Compound, System, Functional, Remark, Result
aqueous HF/acetic acid etch step that breaks the Si-O bond of the SiO2 model cluster Si(OSiH3)F2-OSiH3, "extra explicit H2O: 3, etchant: 1 mol/L, preassociated, mechanism: associative", ωB97M-V/SMD//B3LYP-D4, this method missed its lab check, "ΔEel(separated reactants → reactant complex) -35.0 kJ mol⁻¹; Eel(TS1, Si-F formation) − Eel(separated reactants) -38.6 kJ mol⁻¹; E_elec rel. to isolated reactants (INT, adduct) -64.9 kJ mol⁻¹; electronic energy of the second transition state (Si–O bond breaking with hydrogen transfer) with respect to the isolated reactants -30.6 kJ mol⁻¹; electronic energy of the post-reaction complex with respect to the separated reactants -46.8 kJ mol⁻¹"
HfF4(100), "reaction Hf(CF3COO)3* + F* → Hf vacancy + HfF(CF3COO)3(g) at a top Hf atom (originally bonded to 6 F), 1.52 nm² cell", HSE06-D3(BJ)//r²SCAN+rVV10, not checked against measurements, desorption energy of the volatile etch product 4.75 eV
Ca substituting for Ga at the 180° domain wall on (10-10) in wurtzite GaN, "inversion domain boundary of zigzag IDB* type, charge state -1, wall area per defect 99 Å², wall advancing as a flat plane", PBEsol on r²SCAN+rVV10 geometries, not checked against measurements, Eb of the pristine domain wall (same wall area) 3.305 eV
cyclo-C(CHCH3)CHCHCHCH adsorbed on the Al/Co-terminated CoAl(110) surface, -, RPBE//rev-vdW-DF2, the same calculation in rev-vdW-DF2 missed its lab check on binding energies, "harmonic ΔG_ads at 200 °C, 10 Pa 0.62 eV; harmonic ΔG_ads at 300 °C, 10 Pa 0.92 eV; harmonic ΔG_ads at 400 °C, 10 Pa 1.20 eV"